Simulation summary

| Formula | Case | Functional | Remark | ⁶⁷Zn C_Q [MHz] |
|---|---|---|---|---|
| a-InGaZnO4 (low density, 5.24 g/cc) | Zn atom (bonded to 5 O at 1.91 to 2.42 Å), pristine, quenched model 2 | HSE06 on r²SCAN geometries | such values missed their lab check; a learned potential made the glass | -32.4 |